DFT results

r2SCAN gives a (10-10)-oriented Ti2CN surface (space group R-3m, #166) (5.2 Å thick) a work function φ of 4.02 eV.
LDA gives the (110) surface plane of Na2CdSi (sodium cadmium silicide) (space group F-43m, #216) (12.3 Å thick) a work function φ of 2.38 eV.
PBEsol gives a (010)-oriented intermetallic Cu2Al3 surface (space group C2/m, #12) (8.7 Å thick) a work function φ of 4.17 eV.
r2SCAN predicts that the (100) surface of Nb2V2CN3 (space group Imm2) (7.2 Å film) has a work function φ of 4.15 eV.
LDA gives a (001)-oriented ordered In0.5Ga0.5Bi surface (space group P-4m2, #115) (9.5 Å thick) (remark: doubtful: the k-mesh, or the interpolation on it, may be too coarse) a work function φ of 4.59 eV.
r2SCAN gives the (100) surface plane of LaPd2Sb2 (lanthanum palladium antimonide) (space group P4/nmm, #129) (4.6 Å thick) a work function φ of 4.34 eV.
r²SCAN+SOC gives a (100)-oriented slab of ordered PtGe0.5Si0.5 (roughly 7 angstroms thick, using the ordered phase's crystallographic axes, outermost germanium atoms replaced by lead) a work function φ of 4.48 eV.
PBEsol predicts that the (11-20) surface of RhPt (space group R-3m) (9.5 Å film) has a work function φ of 5.06 eV.
r2SCAN gives a (010)-oriented ordered Ta0.5Nb0.5As0.5P0.5 surface (space group Imm2, #44) (5.1 Å thick) a work function φ of 4.52 eV.
LDA predicts that a two-dimensional structure of PtTe (platinum telluride) (space group R-3m, #166) (number of layers: 3) has a work function φ of 4.77 eV.
PBE predicts that the (010) surface plane of Ti3Cr3S (titanium chromium sulfide) (space group Cm, #8) (3.8 Å thick) (remark: doubtful) has a work function φ of 3.07 eV.
LDA gives a (110)-oriented intermetallic PtCu surface (space group P4mm, #99) (5.8 Å thick) a work function φ of 5.66 eV.
PBE gives the (001) surface plane of Mn2CoO3 (manganese cobalt oxide) (space group Immm, #71) (4.5 Å thick) a work function φ of 3.43 eV.
PBE gives the (100) surface of Ag2NiSn (space group P4/nmm) (6.2 Å film) a work function φ of 4.45 eV.
PBEsol gives the (11-20) surface plane of MnPdTe2 (manganese palladium telluride) (space group P-3m1, #164) (4.1 Å thick) a work function φ of 4.57 eV.
PBE predicts that a neutral S vacancy in a sheet of TiS2 (48-atom cell) has a work function φ of 5.55 eV.